Compound & Space group & System & Theory & Remark & Result \\
\hline
LaOsGe3 & I4mm & - & r2SCAN+D3(BJ) & - & electronic DOS in a window of about ±0.2 eV centered on the Fermi energy 0.366 states/eV per atom \\
Sc8C2O & C2/m & (110)-oriented surface, 16.8 Å thick film & r2SCAN & - & work function Φ 3.03 eV \\
La2PtAs2 & P63/mmc & Sn substituting for As (6-fold site), 1 in 12 & HSE06 & - & ΔE_sub 2.56 eV \\
V4In2CN & P-3m1 & Si substituting for C, 1 in 4 & HSE06 & - & ΔE_sub 2.39 eV \\
Ta2WMn & P4/mmm & - & PBEsol & - & E_form -0.14 eV per atom \\
YIn3N4 & Pm-3m & neutral In vacancy, 32-atom cell, from the pure elements & PBEsol & - & formation energy E_f 3.79 eV \\
La2PtN2 & I4/mmm & substitutional As impurity at the N site, 1 out of 10 & r2SCAN+rVV10 & - & ΔE_sub 1.80 eV \\
Ru4Ir4Co & I4/mmm & - & PBEsol+DMFT & - & maximum long-time d-shell magnetic moment in the paramagnetic phase 0.295 μ_B; maximum short-time (τ = 0) d-shell moment 1.574 μ_B \\
Mn2Ni12AlCd & I4/mmm & - & MGGAC & - & net magnetic moment μ 0.85 μB per atom \\
HfNi2Cu & I4/mmm & (100)-oriented surface, 7.5 Å thick film & AM05 & doubtful: it includes the strain energy of another functional's geometry & E_surf 2.62 J/m^2 \\
β-TiCu3 & - & (100)-oriented surface, 4.3 Å thick film & WC & - & electronic DOS in a window of about ±0.2 eV centered on the Fermi energy 0.961 states/eV per atom \\
ZrSn3S7Se & Pm & 2D sheet, 2 ML & HSE06+D3 & - & calculated band gap 1.15 eV \\
Sr2Ti2O5 & P4/mmm & - & HISS+SOC & - & electronic DOS in a window of about ±0.4 eV centered on the Fermi energy 0.155 states/eV per atom \\
Ag9Cu & Pmmm & - & r2SCAN+D3(BJ)-ATM & doubtful: it includes the strain energy of another functional's geometry & E_form 0.04 eV per atom \\
Cd3Zn2S5 & Imm2 & (100)-oriented surface, 4.0 Å thick film & PBEsol & - & VBM depth below vacuum 5.98 eV \\
HfCl2Br2 & P2/c & - & r2SCAN+D3(BJ) & - & E_form -1.99 eV per atom \\
CdCuSi2P4 & I-4 & - & MS1 & - & E_form -0.12 eV per atom \\
Cs2CdAsH & P21/m & - & PET-OMat-S (machine-learned potential) & - & bulk elastic modulus 13 GPa \\
Zr3Rh2AuAl3 & P-62m & - & PBEsol & - & frequency of the lowest Γ-point optical mode (negative values denote imaginary frequencies) 102.8 1/cm \\
Ru3Co5Si8 & R3 & substitutional Ir impurity at the Co site (next to 7 Si), 1 out of 10 & r2SCAN & doubtful: it includes the strain energy of another functional's geometry & ΔE_sub -0.19 eV \\
Y4BSe3 & Cmmm & - & r2SCAN & - & electronic DOS in a window of about ±0.4 eV centered on the Fermi energy 0.269 states/eV per atom; VRH shear modulus G 54.89 GPa; E_Hill 134.1 GPa; VRH Poisson's ratio 0.222; polycrystalline longitudinal elastic wave velocity v_l 5.318 km s⁻¹; v_t (polycrystal) 3.181 km s⁻¹ \\
Ir5Al6 & Immm & (001)-oriented surface, 12.7 Å thick film & HSE06 & - & work function Φ 4.80 eV \\
ZrSn2PtSe8 & C2 & - & rVV10 & doubtful: the gap is so narrow that the bands may be crossed or inverted & calculated band gap 0.10 eV \\
Ge3AsP2 & C2/m & - & MACE-MPA-0+D3(BJ) (machine-learned potential) & - & E_form -0.01 eV per atom \\
Sc4SeS3 & Cmmm & neutral S-on-Se antisite, pure-element reservoirs, 32-atom supercell & r2SCAN+SOC & doubtful: it includes the strain energy of another functional's geometry & formation energy E_f -0.54 eV \\
CaPdF4 & I4/mcm & Sc substituting for Ca, 1 in 4 & PBEsol & doubtful: the moment doesn't fit the electron count, so bands are partly filled on this k-mesh & calculated widest gap in the density of states around E_F 1.462 eV; calculated highest occupied to lowest unoccupied eigenvalue gap 0.000 eV \\
Ti2MoAl5 & P4/mmm & neutral Mo vacancy, supercell of 32 atoms & HSE06 & - & electronic DOS in a window of about ±0.4 eV centered on the Fermi energy 0.376 states/eV per atom \\
BaCu4As2 & R-3m & (10-10)-oriented surface, 6.0 Å thick film & PBEsol & - & average nearest-neighbour interatomic distance 2.477 Å; z_max − z_min of the slab's atomic positions 6.616 Å; minimum interatomic distance 2.316 Å \\
Li2SrAsH & Cmcm & (100)-oriented surface, 8.4 Å thick film & LDA (VWN) & - & calculated lowest direct bandgap 1.416 eV \\
Ta2V2CrMn & P4mm & - & PET-OMat-S (machine-learned potential) & - & average volume per atom 14.2 Å3/atom \\
Co2NiAgAl4 & Cmmm & (100) surface, 15.1 Å film & LDA & - & calculated band gap 0.00 eV \\
HfTiBi & Pnma & (010)-oriented surface, 7.6 Å thick film & rev-vdW-DF2 & doubtful: it includes the strain energy of another functional's geometry & E_surf 1.61 J/m^2 \\